Simulation summary

## Ti2ZnGa3 (Cmmm)
r²SCAN results
principal EFG component Vzz at the Ti site: 2.22 ×10²¹ V/m²
asymmetry parameter η of the Ti EFG tensor: 0.52
Ti NQCC (absolute value): 13.3 MHz
frequency of the uppermost Ti NQR line: 2.77 MHz
principal EFG component Vzz at the Zn site: 4.10 ×10²¹ V/m²
asymmetry parameter η of the Zn EFG tensor: 0.27

## Zn5Sr (P6/mmm, no. 191)
r²SCAN results
B0: 65 GPa

## RhNaSe2 (P-3m1, no. 164)
r2SCAN + SOC results
spin-splitting energy ΔE (VB): 0.00 meV
valence-band spin-splitting strength αv: 0.00 eV Å
conduction band spin-splitting energy: 0.00 meV
conduction-band spin-splitting coefficient α: 0.00 eV Å

## InZnSc3 (Cmcm, no. 63)
r²SCAN results
free-carrier plasma frequency: 2.88 eV
root mean square (RMS) electron velocity on the Fermi surface: 3.71 ×10⁵ m/s
ρ0 × λ: 24.0 ×10⁻¹⁶ Ω m²
minimum plasma frequency: 1.42 eV
highest plasma frequency ωp in any direction: 3.43 eV
resistivity scaling figure of merit ρλ for the best axis: 17.5 ×10⁻¹⁶ Ω m²

## NbVMnNi9 (R3m)
r²SCAN results
atomic volume: 11.4 Å^3/atom

## GaRh3O6 (P2/m)
r²SCAN results
electronic density of states at the Fermi level N(EF): 0.20 per eV per atom

## PdIr2Ni (R-3m, no. 166)
r²SCAN results
average spin moment per Ni atom including induced moments: 0.56 Bohr magnetons

## CdMgSi2As4 (I-4, no. 82)
r²SCAN results
principal EFG component Vzz at the Mg site: 1.18 ×10²¹ V/m²
asymmetry parameter η of the Mg EFG tensor: 0.00
Mg NQCC (absolute value): 5.67 MHz
frequency of the uppermost Mg NQR line: 1.70 MHz
principal EFG component Vzz at the Cd site: 5.58 ×10²¹ V/m²
asymmetry parameter η of the Cd EFG tensor: 0.00